MgMn2SeTe2 (Immm) by PBEsol (remark: not the ground state) => crystal density 5.861 g/cc, avg. NN distance rNN 2.733 Å, lattice parameter a 3.980 Å, lattice constant b 5.577 Å, lattice constant c 11.96 Å, ⟨dNN⟩ (Mn site, 6-fold coordination) 2.790 Å
NaHg2GaSe3S (Cm) by r2SCAN => crystal density 5.829 g/cc, avg. NN distance rNN 2.460 Å, lattice parameter a 8.991 Å, lattice constant b 8.854 Å, lattice constant c 7.003 Å, lattice angle β of the conventional cell 128.8 °
BiSbO4 (Cmc21) by r2SCAN => crystal density 8.199 g/cc, avg. NN distance rNN 2.010 Å, lattice parameter a 3.951 Å, lattice constant b 14.82 Å, lattice constant c 5.462 Å, ⟨dNN⟩ (Sb site, 6-fold coordination) 1.981 Å
PtFe2Ti3 (P4/mmm, tetragonal) by r2SCAN => crystal density 9.133 g/cc, avg. NN distance rNN 2.578 Å, lattice parameter a 2.888 Å, lattice constant c 9.816 Å, ⟨dNN⟩ (Pt site, 12-fold coordination) 2.824 Å
In2BP2As (I-4m2, tetragonal) by r2SCAN => crystal density 4.930 g/cc, avg. NN distance rNN 2.347 Å, lattice parameter a 3.814 Å, lattice constant c 17.47 Å, ⟨dNN⟩ (In site, 4-fold coordination) 2.535 Å
LiKTeBr4Cl2 (C2, monoclinic) by PBEsol => crystal density 3.293 g/cc, avg. NN distance rNN 2.669 Å, lattice parameter a 6.787 Å, lattice constant b 11.87 Å, lattice constant c 7.065 Å, lattice angle β of the conventional cell 91.47 °
Sn2ZnSe3 (I4/mmm, tetragonal) by r2SCAN => crystal density 5.840 g/cc, avg. NN distance rNN 2.601 Å, lattice parameter a 4.201 Å, lattice constant c 17.39 Å, ⟨dNN⟩ (Zn site, 6-fold coordination) 2.804 Å
Ta3Cr2Mo4 (P-3m1) by r2SCAN => crystal density 12.31 g/cc, avg. NN distance rNN 2.667 Å, lattice parameter a 4.448 Å, lattice constant c 8.115 Å, ⟨dNN⟩ (Cr site, 14-fold coordination) 2.895 Å
ScNiO3 (R3c) by r2SCAN => crystal density 4.963 g/cc, avg. NN distance rNN 1.966 Å, lattice parameter a 5.120 Å, lattice constant c 13.41 Å, ⟨dNN⟩ (Sc site, 6-fold coordination) 2.124 Å
ordered CaIn1.5Ga0.5B2O7 (R3, rhombohedral) by r2SCAN => crystal density 3.428 g/cc, avg. NN distance rNN 1.584 Å, lattice parameter a 5.014 Å, lattice constant c 50.83 Å, ⟨dNN⟩ (In site, 4-fold coordination) 2.046 Å
Ir4Sc3HfCa2 (C222, orthorhombic) by r2SCAN => crystal density 8.891 g/cc, avg. NN distance rNN 2.757 Å, lattice parameter a 6.171 Å, lattice constant b 11.40 Å, lattice constant c 6.174 Å, ⟨dNN⟩ (Sc site, 4-fold coordination) 2.704 Å
NiPd2Cu2Co3 (P-4m2, tetragonal) by r2SCAN => crystal density 9.810 g/cc, avg. NN distance rNN 2.529 Å, lattice parameter a 3.577 Å, lattice constant c 7.613 Å, ⟨dNN⟩ (Cu site, 12-fold coordination) 2.584 Å